Crystal, Symmetry, Theory, Second-order elastic constant C44 [GPa], Polycrystalline Poisson's ratio ν (Hill average), Vickers hardness predicted by an empirical model [GPa], Polycrystalline P-wave velocity [km s⁻¹], Polycrystalline transverse sound velocity [km s⁻¹], Debye temperature from elastic constants [K]
Al2GaIn3Sb6, P-4m2, PET-OMAD-S+D3(BJ) (machine-learned potential), 30.82, 0.299, 3.536, 3.874, 2.075, 220.8